DFT results

Formula, Symmetry, System, Functional, Result
zinc-blende BP (110) surface, -, 8.0 Å thin film, revPBE, surface energy σ 1.86 J/m2
SrGaSiH (11-20) surface, P3m1, 8.4 Å thin film, PBE, E_vac − E_VBM 4.06 eV
Li4GeS3O, Cmc21, -, PBE, crystallographic density D_x 2.375 g/cm^3; mean nearest-neighbour distance 2.065 Å; unit-cell parameter a 9.503 Å; lattice parameter b 8.784 Å; lattice parameter c 7.122 Å; average distance from O to its 5 nearest neighbors 2.014 Å
Na2PbO2 (010) surface, P212121, 6.8 Å thin film, PBEsol, mean nearest-neighbour distance 2.178 Å; z_max − z_min of the slab's atomic positions 9.040 Å; closest atom–atom distance 2.103 Å
CoPd3Ag5Sn3, P3m1, -, PBEsol, mean atomic volume 16.8 A^3/atom
BAlN2 (11-20) surface, P3m1, 5.7 Å thin film, HSE06, calculated band gap 3.45 eV
CdHgZn2S4, P3m1, "Sb substituting for Zn (site 2 of 2), 1 in 8", r2SCAN, unit-cell parameter a 4.031 Å; lattice parameter c 13.22 Å; average nearest-neighbor distance at the 4-coordinate dopant site 2.711 Å; relative change in volume per atom 3.414 %
akimotoite (MgSiO3), R-3, "(11-20) surface, 9.4 Å thin film", r2SCAN, E_vac − E_VBM 7.00 eV